First-principles data

According to r²SCAN, SrCa₂PdPt₆B₂ (space group No. 166) has a 400–700 nm absorption cross section per volume of a sphere in water in the small-particle limit of 20 μm²/μm³ and a 700–1350 nm absorption cross section per volume of a sphere in water in the small-particle limit of 3.8 μm²/μm³.

According to r²SCAN, SrGa2AlGe (space group Imm2) has an electronic DOS at the Fermi energy of 0.31 per eV per atom.

According to r²SCAN, Sr₅Au₂Sn (space group No. 140) has a shear modulus of 14.1 GPa, a Young's modulus of 36.7 GPa, a Poisson's ratio ν of 0.30, a D_calc of 5.68 g/cm3, a B of 30.0 GPa and a universal anisotropy index A^U of 0.69.

At the r²SCAN level, ZrRuRhGa (space group No. 216) shows an ε2 at 0.5 eV excluding the intraband (Drude) term of 33, an ε2 at 0.75 eV excluding the intraband (Drude) term of 29, an ε2 at 1 eV excluding the intraband (Drude) term of 30, an ε2 at 1.25 eV excluding the intraband (Drude) term of 27, an ε2 at 1.5 eV excluding the intraband (Drude) term of 26 and an ε2 at 2 eV excluding the intraband (Drude) term of 24.